With HSE03, we obtain for GaAlBP3 (Cm) an electron effective mass of 0.34 electron masses.
With GGA-PBEsol, we obtain for Mg₂ZrSnO₆ (#146) an electron effective mass of 0.46 electron masses.
Calculations on AgInSe₂ (#84) (uniaxial [100] strain of +1%, laterally clamped) with GGA-PBEsol yield an electron effective mass of 0.41 electron masses.
With GGA-PBEsol, we obtain for AlGa₃Sn₄O₁₄ (#1) an electron effective mass of 0.28 electron masses.
Calculations on CB4Cl6O (R3m) (+4.5% shear strain between [0001] and [11-20]) with PBEsol+D3(BJ) (remark: doubtful: the result may have an error that comes from the set-up or the analysis) yield an electron effective mass of 3.04 electron masses.
With GGA-PBEsol, we obtain for B₂GaAl₂N₅ (#119) an electron effective mass of 0.42 electron masses.
With HSE03, we obtain for a freestanding sheet of PbFCl an electron effective mass of 0.55 electron masses.
With mTASK, we obtain for C₁₀H₄Cl₂N₂S (#2) (pressure: 3 GPa) (remark: doubtful) an electron effective mass of 1.95 electron masses.
Calculations on urea (CH₄N₂O) (#113) (pressure: 2 GPa) with HSE06+D3 yield an electron effective mass of 0.78 electron masses.
Calculations on Ga₂S₂Te (#109) with r2SCAN meta-GGA yield an electron effective mass of 0.43 electron masses.
Calculations on CaZnAsI (#166) (strained +3.6% in shear between [11̄00] and [0001]) with SOGGA yield an electron effective mass of 0.13 electron masses.
Calculations on Zn₂Si₂P₃Sb (#5) (using the Zn₂Si₂As₃Sb cell parameters) with DFT-LDA yield an electron effective mass of 0.14 electron masses.
Calculations on IrTeBr (#160) with DFT-LDA yield an electron effective mass of 0.56 electron masses.
Calculations on 1T-Sc2CCl2 (P-3m1) with TASK yield an electron effective mass of 0.64 electron masses.
Calculations on CdSc2SnO6 (R3) with DFT-LDA yield an electron effective mass of 0.41 electron masses.
Calculations on FeTeCl₇ (#1) (pressure: 4 GPa) with r²SCAN+D3(BJ) (remark: doubtful) yield an electron effective mass of 4.30 electron masses.